PBEsol predicts that tetragonal Ti3Pd2 (P4/mmm) has a net spin moment of 0.00 μB per atom.
r2SCAN predicts that a film, in (100) orientation, of CaCo4As2 (≈14-Å-thick layer with the outermost As substituted by Bi, indices in the ordered crystal's lattice basis) has a net spin moment of 0.82 μB per atom.
r2SCAN predicts that the hexagonal ScCo2(10-10) surface (P63/mmc) (4.1 Å thick) has a net spin moment of 0.96 μB per atom.
HSE06 gives the orthorhombic MnAl2Ge(001) surface (Cmcm) (7.9 Å thick) a net spin moment of 0.66 μB per atom.
optB86b-vdW predicts that the rhombohedral PtNiF2(11-20) surface (R-3m) (8.4 Å thick) (remark: doubtful: a missing or small moment may come from starting with too little spin, or none) has a net spin moment of 0.49 μB per atom.
r2SCAN predicts that the (110) surface of VMnFeAl (F-43m) (6.0 Å film) (remark: doubtful) has a net spin moment of 0.88 μB per atom.
PBEsol predicts that the monoclinic MoGe2O6(001) surface (C2/c) (10.6 Å thick) has a net spin moment of 0.11 μB per atom.
SCAN+rVV10 gives monoclinic Mg2MnI4Br2 (C2/m) a net spin moment of 0.56 μB per atom.
HISS predicts that the (010) surface of Mn5FeCo6 (Cmmm) (17.9 Å film) (remark: doubtful: the cells may be in different spin or electronic states, so their differences needn't come from the stated change) has a net spin moment of 2.65 μB per atom.
r2SCAN predicts that tetragonal Y2FeAl4Ga2 (I4/mmm) has a net spin moment of 0.22 μB per atom.
LDA predicts that monoclinic Fe5Sn (P2/m) has a net spin moment of 1.71 μB per atom.
HISS gives tetragonal HoAu2 (I4/mmm) a net spin moment of 1.36 μB per atom.
LDA gives monoclinic ZrVSe4 (P2/m) a net spin moment of 0.18 μB per atom.
optB88-vdW gives the orthorhombic Mn2ZrWO8(010) surface (Cmmm) (10.5 Å thick) (remark: not the ground state) a net spin moment of 0.67 μB per atom.
MS0 gives the tetragonal ZrCoCu2(100) surface (I4/mmm) (5.4 Å thick) a net spin moment of 0.23 μB per atom.
r2SCAN+rVV10 gives an atomically thin sheet of monoclinic CrAlSe3 (P21/m) (1-layer-thick film) a net spin moment of 0.60 μB per atom.
LDA predicts that monoclinic Rb4RhO4 (C2/m) (remark: doubtful: the run may have ended in a false, metastable or unconverged electronic or spin state) has a net spin moment of 0.01 μB per atom.
r2SCAN predicts that orthorhombic KRbMnF5 (Pmmm) has a net spin moment of 0.50 μB per atom.
PBEsol gives HfNbNi2Si4 (P4mm) (remark: doubtful) a net spin moment of 0.00 μB per atom.
HSE06 gives the tetragonal LaCoSb2(100) surface (P4/nmm) (10.9 Å thick) a net spin moment of 0.48 μB per atom.
r2SCAN gives orthorhombic CrSbS3 (Pnma) a net spin moment of 0.60 μB per atom.
AM05 gives the hexagonal MnNi3(0001) surface (P63/mmc) (6.1 Å thick) a net spin moment of 1.30 μB per atom.
PBEsol gives Ta3NbCo8Ga4 (Pm-3m) a net spin moment of 0.49 μB per atom.
sX-LDA gives an atomically thin sheet of tetragonal NpOI (P4/nmm) (1-layer-thick film) a net spin moment of 1.33 μB per atom.